First-principles data

* tetragonal GeSi3 (P-4m2), +1.5% shear strain between [100] and [001]: OFR2 strain energy per atom 1.062 meV/atom, shearing stress 1.134 GPa